Ag2CuSbS4 (I-4) / r2SCAN / calculated density: 4.90 g cm⁻³ / energy relative to the most stable decomposition products: 13 meV/atom / cohesive energy Ec: 3.21 eV per atom